First-principles data

crystal; symmetry; case; theory; remark; result; experiment
Ag3AlTe3; P21; -; r2SCAN+rVV10; -; volume 27.8 Å³ per atom; -
Ga2MoO6; P42/mnm, no. 136; -; AMSET without the carriers' screening of phonons (r2SCAN's bands fitted to HSE06's, with spin-orbit coupling); -; "mobility of electrons at 900 K by AMSET 4 cm²/(V s); peak power factor with electrons at 900 K by AMSET 2.8 μW/(cm K²); Seebeck coefficient with 10¹⁹ electrons per cm³ at 900 K by AMSET -392 μV/K; peak figure of merit with electrons at 900 K for an assumed lattice 0.21; mobility of electrons at 900 K by AMSET along the second-best axis 2 cm²/(V s); rate at which polar phonons scatter electrons in the pure crystal at 900 K 551.9 per ps"; -
SnGeTe2; Pmc21, no. 26; -; r2SCAN+rVV10; -; volume 30.2 Å³ per atom; -
ZnGa2GeN4; P-42m, no. 111; temperature: 300, grain: 20; Boltzmann equation in r2SCAN; -; "mean lattice thermal conductivity at 300 K by the Boltzmann equation in r2SCAN 90.01 W/(m K); lattice thermal conductivity in its worst direction at 300 K by the Boltzmann equation in r2SCAN 88.67 W/(m K); ratio of the best direction's lattice thermal conductivity to the worst's at 300 K by the Boltzmann equation in r2SCAN 1.05; mean width of the phonons, as a share of their frequency, at 300 K by the Boltzmann equation in r2SCAN 0.26 %; share of the lattice thermal conductivity that is tunnelling between modes at 300 K by the Boltzmann equation in r2SCAN 0.14 %; mean lattice thermal conductivity in r2SCAN at 300 K in grains of 20 nm 12.5 W/(m K)"; -
LuVO3; Pnma, no. 62; -; r2SCAN+U; -; theoretical band gap 1.03 eV; -
LiBe5NOF12; P1, no. 1; -; r2SCAN+rVV10; -; formation energy -3.02 eV per atom; -
LiMgTiWO6; R3, no. 146; -; r2SCAN+rVV10; -; magnetic moment 0.10 μB per atom; -
CdBeSe2(102) surface; I-42d, no. 122; -; r²SCAN; -; ionization energy 6.12 eV; -
Fe3Co2NiSi2; Amm2, no. 38; -; r²SCAN; -; formation energy -0.19 eV per atom; -
Heusler ScPd2Sn; Fm-3m; -; r²SCAN; -; magnetic moment 0.00 μB per atom; -
K6NaGeVO8; P21, no. 4; temperature: 300; Boltzmann equation in PET-MAD, on a structure that the potential relaxed and DFT didn't; -; "share of the lattice thermal conductivity that is tunnelling between modes at 300 K by the Boltzmann equation in a learned potential 59.74 %; share of the heat-carrying phonons' scattering that is by four-phonon collisions at 300 K by the Boltzmann equation in a learned potential 13.6 %; free path beyond which half of the heat is carried at 300 K by the Boltzmann equation in a learned potential 5.3 nm; lattice thermal conductivity along a at 300 K by the Boltzmann equation in a learned potential 0.59 W/(m K); lattice thermal conductivity along b at 300 K by the Boltzmann equation in a learned potential 0.79 W/(m K); lattice thermal conductivity along c at 300 K by the Boltzmann equation in a learned potential 0.65 W/(m K)"; -
Cs4AgPO4; P21/c, no. 14; carriers: holes; HSE06 with spin-orbit coupling where it matters, at 300 K; -; density-of-states mass of the holes in HSE06 3.92 mₑ; -
ScNb3O6; R32, no. 155; -; HSE; -; static dielectric constant 13.8; -
Cs5SnSbP2; Pnma, no. 62; temperature: 300; Boltzmann equation in r2SCAN+rVV10; -; "mean lattice thermal conductivity in r2SCAN with dispersion forces at 300 K 0.29 W/(m K); lattice thermal conductivity in its worst direction at 300 K by the Boltzmann equation in r2SCAN 0.25 W/(m K); ratio of the best direction's lattice thermal conductivity to the worst's at 300 K by the Boltzmann equation in r2SCAN 1.27; mean width of the phonons, as a share of their frequency, at 300 K by the Boltzmann equation in r2SCAN 5.83 %; share of the lattice thermal conductivity that is tunnelling between modes at 300 K by the Boltzmann equation in r2SCAN 45.49 %"; -
ScSiTe3; R-3, no. 148; temperature: 300; r2SCAN+rVV10; -; "lattice thermal conductivity in its best direction at 300 K by the Boltzmann equation in r2SCAN 6.51 W/(m K); mean lattice thermal conductivity with one isotope of each element at 300 K by the Boltzmann equation in r2SCAN 4.83 W/(m K); share of the heat-carrying phonons' scattering that is by four-phonon collisions at 300 K by the Boltzmann equation in r2SCAN 5.6 %; free path beyond which half of the heat is carried at 300 K by the Boltzmann equation in r2SCAN 62.5 nm; lattice thermal conductivity along a at 300 K by the Boltzmann equation in r2SCAN 6.51 W/(m K); lattice thermal conductivity along b at 300 K by the Boltzmann equation in r2SCAN 6.51 W/(m K)"; -
Ba4O3; R-3m, no. 166; -; r2SCAN+rVV10; -; formation energy -2.38 eV per atom; -
Ti2O3; Pbca, no. 61; -; r2SCAN+U with independent particles and r2SCAN+U's gap; -; "spread of the onset of absorption between polarisations 0.04 eV; electronic permittivity by independent particles 6.67; absorption coefficient at 589 nm 16.44 per μm; limiting solar efficiency of a film 30 nm thick 15.3 %"; Ti2O3 (R-3c): electronic permittivity 31.2 (in the basal plane, IR reflectance oscillator fit)
YMgGa6; P4/mmm, no. 123; -; r²SCAN; -; "density 5.55 g/cm³; cohesive energy 3.07 eV/atom; states at Fermi level 0.352 per eV per atom"; -
NiPdO3; R-3; gap: HSE06, wavelength: 248, period: 100, width: 30, height: 150; an index that was given by hand; with an index that was given by hand; "wire-grid extinction ratio at 248 nm 55.4 dB; wire-grid transmittance at 248 nm 41 %; film's refractive index n at 248 nm 2.81; film's extinction coefficient k at 248 nm 1.55"; -
Ba3Y4O9(11-26) surface; R3, no. 146; -; r²SCAN; -; surface energy 1.09 J/m²; -
Cu2ZnTiS4; I-42m, no. 121; -; HSEsol; -; "theoretical least direct gap 1.89 eV; density 4.13 g/cm³"; -
LaPr(BO3)2; P21/m, no. 11; -; HSE; -; formation energy -3.17 eV per atom; -
spinel MnIn2O4(100) surface; -; -; r2SCAN+U; may be polar; surface energy 1.53 J/m²; -
KSr3Ta4O12; Im-3, no. 204; -; r²SCAN; -; "contrast of the reflectance between polarisations at 633 nm 0 points; mean ε2 of the transitions between bands from 800 to 2500 nm 0.3; mean absorption of a small sphere in water from 700 to 1350 nm 56.4 μm² per μm³; mean absorption of a small sphere in water from 400 to 700 nm 8.6 μm² per μm³"; -